First-principles data

formula & case & theory & remark & result \\
\hline
amorphous InGaZnO4 (cooled at 270 K/ps) & Ga atom (bonded to 4 O; to 5 O without the defect; 2.42 Å from the defect) at an O vacancy (charge 0; the missing O was bonded to 2 In and 1 Ga; nearest metals In at 1.7 Å, In at 1.8 Å, Ga at 2.4 Å, Ga at 3.5 Å and In at 3.7 Å) & LAK on r²SCAN geometries & such values missed their lab check; a learned potential made the glass; includes a lasting rearrangement of the glass & C_Q (e²qQ/h) of ⁷¹Ga 46.6 MHz \\
gallium zinc oxide (amorphous, 1 Ga per 5 Zn) & Ga atom (bonded to 4 O; 2.39 Å from the defect) at interstitial H (charge -1; as a hydroxyl; nearest metals Ga at 2.4 Å, Zn at 2.5 Å, Zn at 2.5 Å, Zn at 2.6 Å and Zn at 3.0 Å) & LAK on r²SCAN geometries & such values missed their lab check; a learned potential made the glass; it may ionize in a larger cell; metals trap two of the electrons, and in HSE06 such forms are almost never as stable as charge +1; includes a lasting rearrangement of the glass & C_Q (e²qQ/h) of ⁷¹Ga -19.4 MHz \\
Ga2O3 in the amorphous state & Ga atom (bonded to 5 O; to 6 O without the defect; 2.90 Å from the defect) at interstitial H (charge -1; as a hydroxyl; nearest metals Ga at 2.6 Å, Ga at 2.6 Å, Ga at 2.8 Å, Ga at 2.8 Å and Ga at 2.9 Å) & r2SCAN & such values missed their lab check; a learned potential made the glass; metals trap two of the electrons, and in HSE06 such forms are almost never as stable as charge +1 & C_Q (e²qQ/h) of ⁷¹Ga -26.0 MHz; asymmetry η_Q of the quadrupole coupling tensor 0.08 \\
amorphous 1:3:2 indium-gallium-zinc oxide & Ga atom (bonded to 4 O; 3.37 Å from the defect) at an O vacancy holding two H (charge +2; as one H on metal and a hydroxyl; the missing O was bonded to 2 Ga and 1 Zn; nearest metals Ga at 1.9 Å, Ga at 2.0 Å, Zn at 2.9 Å, Ga at 3.3 Å and Ga at 3.3 Å) & r2SCAN & such values missed their lab check; a learned potential made the glass & C_Q (e²qQ/h) of ⁷¹Ga -13.3 MHz; asymmetry η_Q of the quadrupole coupling tensor 0.86 \\